Calculated properties

Compound	Symmetry	Functional	Formation energy [eV/atom]
K2PbZn2S4	C2/m	DFT-r2SCAN	-1.05